DFT results

r2SCAN run on fluorite AuAl2(110) with 16.3 O atoms per nm², deposited at random and annealed, mean over 2 configurations, 153 Å² surface unit cell (remark: the bare face reconstructs in this cell) finished: mean Al-O bond length between added atoms and the substrate = 1.81 Å
r2SCAN run on Al-terminated θ-CuAl2(110) with one adsorbed O atom per cell, cut with its top layer 1.35 Å above the next (Al) layer, termination variant 1, 163 Å² surface cell finished: mean Al-O bond length between added atoms and the substrate = 1.85 Å
r2SCAN run on Al-terminated θ-CuAl2(001) under a thin melt-quenched SiO2 layer, layer of 40 atoms per nm², mean of 2 samples, 144 Å² surface cell (remark: a learned potential made the layer) finished: mean Al-O bond length between added atoms and the substrate = 1.82 Å, mean Al-Si bond length between added atoms and the substrate = 2.54 Å
r2SCAN run on L12 Al3Zr(111) with 16.4 O atoms per nm², deposited at random and annealed, mean over 2 configurations, 116 Å² surface unit cell finished: mean Al-O bond length between added atoms and the substrate = 1.80 Å, mean Zr-O bond length between added atoms and the substrate = 2.13 Å
r2SCAN run on Al-terminated CsCl-type NiAl(100) with 3.8 O atoms per nm², deposited at random and annealed, mean of 2 samples, 131 Å² surface cell finished: mean Al-O bond length between added atoms and the substrate = 1.85 Å
r2SCAN run on D513 Ni2Al3(11-20) with 8.1 O atoms per nm², deposited at random and annealed, mean over 2 configurations, 135 Å² surface unit cell finished: mean Al-O bond length between added atoms and the substrate = 1.78 Å, mean Ni-O bond length between added atoms and the substrate = 2.00 Å
r2SCAN run on O adatom on CsCl-type ScAl(110), one per surface cell, slab cell with in-plane area A = 128 Å^2 (remark: the bare face reconstructs in this cell) finished: mean Al-O bond length between added atoms and the substrate = 1.85 Å, mean Sc-O bond length between added atoms and the substrate = 2.00 Å
r2SCAN run on Al-terminated L12 Al3Sc(100) with 8.2 O atoms per nm², deposited at random and annealed, mean over 2 configurations, 134 Å² surface unit cell finished: mean Al-O bond length between added atoms and the substrate = 1.85 Å, mean Sc-O bond length between added atoms and the substrate = 2.29 Å
r2SCAN run on Al-terminated CsCl-type NiAl(111) under a thin melt-quenched SiO2 layer, surface cell of 128 Å², layer of 40 atoms/nm², ensemble average over 2 samples (remark: a learned potential made the layer) finished: mean Al-O bond length between added atoms and the substrate = 1.85 Å, mean Al-Si bond length between added atoms and the substrate = 2.58 Å, mean Ni-O bond length between added atoms and the substrate = 2.08 Å, mean Ni-Si bond length between added atoms and the substrate = 2.34 Å
r2SCAN run on fcc Al(111) with 16.3 O atoms per nm², deposited at random and annealed, mean of 2 samples, 111 Å² surface cell finished: mean Al-O bond length between added atoms and the substrate = 1.80 Å
r2SCAN run on Al-terminated C2/m CuAl(001) with 8.2 O atoms per nm², deposited at random and annealed, mean of 2 samples, cut with its top layer 0.22 Å above the next (Al) layer, termination variant 1, 146 Å² surface cell, cell with β = 125° (remark: the bare face reconstructs in this cell) finished: mean Al-O bond length between added atoms and the substrate = 1.81 Å
r2SCAN run on CsCl-type RhAl(110) under a thin melt-quenched SiO2 layer deposited with about 4 extra O atoms per nm², surface cell of 100 Å², layer of 43 atoms/nm², ensemble average over 2 samples (remark: a learned potential made the layer) finished: mean Al-O bond length between added atoms and the substrate = 1.82 Å, mean Rh-O bond length between added atoms and the substrate = 2.29 Å